According to r²SCAN, Ru5Co (P-3m1) (remark: doubtful) has an energy of formation of 0.07 eV/atom.